Computed values

Calculations on the gas-phase reaction SiHMe(OEt)2 → SiHMe(OH)(OEt) + C2H4 with transition-state theory on ωB97M(2)//PBE0-D3(BJ) (remark: not checked against measurements) yield a log10 k$_{uni}$ (s⁻¹) in the high-pressure limit at 200 °C of -16.0, a log10 k$_{uni}$ (s⁻¹) in the high-pressure limit at 300 °C of -10.9 and a log10 k$_{uni}$ (s⁻¹) in the high-pressure limit at 400 °C of -7.2.
Calculations on the gas-phase reaction Te(NMe2)2 → TeH(NMe2) + MeN=CH2 with transition-state theory on r2SCAN-D4//PBE0-D3(BJ) (remark: not checked against measurements) yield a log10 k$_{uni}$ (s⁻¹) in the high-pressure limit at 200 °C of -3.5, a log10 k$_{uni}$ (s⁻¹) in the high-pressure limit at 300 °C of -0.4 and a log10 k$_{uni}$ (s⁻¹) in the high-pressure limit at 400 °C of 1.7.